First-principles data

| Crystal | Case | Functional | Remark | Reaction energy of the ligand uptake step [eV] |
|---|---|---|---|---|
| β-ZrF4(100) with one added ZrF4 unit | reaction Zr* + F* + Hdmae(g) → Zr(dmae)* + HF(g) (dmae = 2-dimethylaminoethoxide) at the added Zr atom (originally bonded to 6 F), 1.54 nm² cell | rev-vdW-DF2//r²SCAN+rVV10 | not checked against measurements | -1.11 |
| fluorinated m-ZrO2(-111) with 18.0 F/nm² | reaction ZrH* + F* + H2(g) → ZrH2* + HF(g) at a top Zr atom (originally bonded to 6 F; already out on the surface, 6.4 Å from its lattice site), 1.33 nm² supercell with the surface rebuilt | RPBE//r²SCAN+rVV10 | not checked against measurements; includes a rearrangement of the surface; the surface has many rebuilt forms, and lower ones may exist; the surface is metastable, as it has a lower form | 1.38 |
| NiCl2(10-14) with one added NiCl2 unit | reaction Ni* + Cl* + C2H6(g) → Ni(C2H5)* + HCl(g) at the added Ni atom (originally bonded to 4 Cl), surface area of 1.44 nm² per cell | r²SCAN+rVV10 | not checked against measurements | 1.22 |
| pristine amorphous Al2O3 surface | reaction AlCl3* + NH3(g) → AlCl3(NH3)* at a top Al atom (originally bonded to 3 O), surface area of 1.11 nm² per cell | ωB97M-V//r²SCAN+rVV10 | not checked against measurements; a state may be metastable; one patch of a glass that a learned potential made | -0.88 |
| β-PbF2 (111) surface | reaction PbBr* + F* + HBr(g) → PbBr2* + HF(g) at a top Pb atom (originally bonded to 7 F), surface area of 1.35 nm² per cell | rev-vdW-DF2//r²SCAN+rVV10 | not checked against measurements; may include a rearrangement of the surface | -0.30 |
| β-ZrF4(-111) | reaction Zr(C2H5)3* + F* + Zn(C2H5)2(g) → Zr(C2H5)4* + ZnF(C2H5)(g) at a top Zr atom (originally bonded to 6 F), 1.80 nm² cell | r²SCAN+rVV10 | not checked against measurements | 1.47 |
| bare MgO(100) | reaction MgCl2(PEt3)* + PEt3(g) → MgCl2(PEt3)2* at a top Mg atom (originally bonded to 5 O), 1.41 nm² cell | ωB97M-V//r²SCAN+rVV10 | not checked against measurements; a state may be metastable; crowded by its periodic images | -0.79 |
| LaCl3(10-10) | reaction La* + DME(g) → La(DME)* (DME = 1,2-dimethoxyethane) at a top La atom (originally bonded to 8 Cl), 1.96 nm² cell | HSE06-D3(BJ)//r²SCAN+rVV10 | not checked against measurements | -1.27 |